At the BLYP level, In3Ga2P3As2 [R3m, #160] (remark: doubtful: the gap is so narrow that the bands may be crossed or inverted) shows a theoretical E_g (direct) of 0.025 eV.